{"compound": "Ta2O5", "space_group": "Cmmm", "system": "(010) surface, 6.6 Å film", "method": "PBE", "electron affinity [eV]": 3.66, "lab value": "Ta2O5 (phase not stated): electron affinity = 3.3 eV"}
{"compound": "IrPtO4", "space_group": "P-421m", "method": "PBEsol", "density of states within about 0.4 eV of the Fermi energy [states/eV per atom]": 0.553}
{"compound": "PbSnO2", "space_group": "P4mm", "method": "HSE06@PBE", "calculated VBM–CBM gap [eV]": 1.23}
{"compound": "RhAl3", "space_group": "P4/mmm", "method": "r2SCAN", "density of states within about 0.2 eV of the Fermi energy [states/eV per atom]": 0.366, "average Fermi velocity [10⁵ m/s]": 7.491}